| compound | space group | system | method | ΔE_PBE vs. competing-phase mixture [meV atom⁻¹] |
|---|---|---|---|---|
| tetragonal BaHF | No. 129 | compare: mixture | PBE against the same mixture | 62 |
| LiBePdBr5 | Pm | compare: mixture | PBE against the same mixture | 27 |